compound; case; theory; remark; result
SiH2Cl2/C54-TiSi2(111) (Si termination, CH3 precoverage 10.3 nm⁻²); 1.36 nm² cell; rev-vdW-DF2; "this method missed its lab check on clean surfaces; the surface itself rearranges; the layer rearranges into a lower form than its reference; an adsorbed state may be short-lived; the layer has a lower arrangement that the search missed; may include a further rebuilding of the surface"; adsorption energy (negative if bound) -0.27 eV
(CH3)3CNH2 adsorbed on Ru(0001) precovered with 5.9 CH3 per nm²; 1.02 nm² cell; rev-vdW-DF2; this method missed its lab check on clean surfaces; "adsorption energy (negative if bound) -0.68 eV; change in adsorption energy from the clean surface (positive if weaker) 0.75 eV"
ClF3(ads) on Si0.5Ge0.5(100)-(2×1)-Cl, with two Cl per dimer, one on each atom; coverage 0.82 per nm², intact; ωB97M-V//r2SCAN+rVV10; "not checked against measurements; one random arrangement of the alloy; at best metastable, as a reacted form is lower in r2SCAN+rVV10"; adsorption energy (negative if bound) -0.32 eV
Hf(NMe2)4 adsorbed on fluorinated rutile SnO2(110), with 4.7 terminal F and 4.7 bridging F per nm²; coverage 0.78 per nm², intact; RPBE-D3//r2SCAN+rVV10; "not checked against measurements; a lower structure may have been missed; depends on the slab's thickness; at best metastable, as a reacted form is lower in r2SCAN+rVV10"; adsorption energy (negative if bound) -3.07 eV
H2O adsorbed on Mo(321) precovered with 6.3 I per nm²; 1.11 nm² cell; RPBE//rev-vdW-DF2; the same calculation in rev-vdW-DF2 missed its lab check on clean surfaces; "adsorption energy (negative if bound) -0.15 eV; change in adsorption energy from the clean surface (positive if weaker) 0.32 eV"
O2 adsorbed on Rh(211) precovered with 7.5 O per nm²; 1.07 nm² cell; r2SCAN+rVV10//rev-vdW-DF2; "the same calculation in rev-vdW-DF2 missed its lab check on clean surfaces; an adsorbed state may be short-lived; the slab's lower magnetic state isn't used"; adsorption energy (negative if bound) -1.16 eV
chlorine adatom on Si-terminated TaSi2(10-12) bearing 11.8 preadsorbed Si atoms per square nanometre; 1.53 nm² cell; rev-vdW-DF2; this method missed its lab check on clean surfaces; "adsorption energy (negative if bound) -3.72 eV; change in adsorption energy from the clean surface (positive if weaker) -0.09 eV"
Mo(CO)6 adsorbed on GaN(0001) with NH2 on 3/4 of the top Ga atoms and NH3 on the remaining 1/4; coverage 0.95 per nm², intact; r2SCAN+rVV10; "not checked against measurements; the slab has an unscreened polarization field"; adsorption energy (negative if bound) -0.48 eV
atomic F on Al–Ir-terminated IrAl(110) in the presence of 11.7 preadsorbed F per nm²; 1.02 nm² cell; RPBE//rev-vdW-DF2; "the same calculation in rev-vdW-DF2 missed its lab check on clean surfaces; the surface itself rearranges; the layer rearranges into a lower form than its reference; an adsorbed state may be short-lived; the layer has a lower arrangement that the search missed; may include a further rebuilding of the surface"; "adsorption energy (negative if bound) -3.84 eV; change in adsorption energy from the clean surface (positive if weaker) 0.27 eV"
trisilylamine adsorbed on bare β-Si3N4(0001); coverage 0.67 per nm², intact; RPBE-D3//r2SCAN+rVV10; "not checked against measurements; the surface is metastable, as it has a lower form; at best metastable, as a reacted form is lower in r2SCAN+rVV10"; adsorption energy (negative if bound) -2.30 eV
Al(C2H5)2Cl adsorbed on the Al/Ru-terminated RuAl(110) surface; -; RPBE//rev-vdW-DF2; "the same calculation in rev-vdW-DF2 missed its lab check; some starts fell apart, so it may be short-lived"; "adsorption energy (negative if bound) -0.75 eV; formation energy (against Al(s), CH4(g), HCl(g) and H2(g)) 1.39 eV"
O2 adsorbed on bare tetragonal SrTiO3(001) with SrO termination; coverage 0.83 per nm², intact; HSE06-D3//r2SCAN+rVV10; "not checked against measurements; the real surface's reconstruction is left out"; adsorption energy (negative if bound) -0.05 eV